Simulation summary

Q: What does PBEsol on r2SCAN geometries give for solute Ga atoms in Mo$_3$Al (space group No. 223) (element-rich limits at μ$_i$ = μ$_i$(pure element) or where a vacancy formation energy reaches zero, other compounds neglected) (remark: the same calculation in r2SCAN missed its lab check; this route is in doubt)?
A: The activation energy for Mo-vacancy-mediated diffusion at equilibrium under Mo-rich conditions, referenced to the most stable site is 7.66 eV and the equilibrium activation energy for diffusion by the Mo vacancy mechanism, relative to its most stable site (Al-rich limit) is 6.07 eV.

Q: What does RPBE on r2SCAN geometries give for dissolved Cd in MoP (space group P-6m2) (rich limits set by the pure elements or spontaneous vacancies, ignoring other compounds) (remark: the same calculation in r2SCAN missed its lab check; this route is in doubt)?
A: The activation energy for Mo-vacancy-mediated diffusion at equilibrium under Mo-rich conditions, referenced to the most stable site is 6.58 eV and the equilibrium activation energy for diffusion by the Mo vacancy mechanism, relative to its most stable site (P-rich limit) is 4.26 eV.

Task: estimate the RPBE on r2SCAN geometries result for solute Mg atoms in MoC (molybdenum monocarbide) (space group No. 187) (element-rich limits at μ$_i$ = μ$_i$(pure element) or where a vacancy formation energy reaches zero, other compounds neglected) (remark: the same calculation in r2SCAN missed its lab check).
Answer: activation energy for Mo-vacancy-mediated diffusion at equilibrium under Mo-rich conditions, referenced to the most stable site 7.94 eV and equilibrium activation energy for diffusion by the Mo vacancy mechanism, relative to its most stable site (C-rich limit) 7.57 eV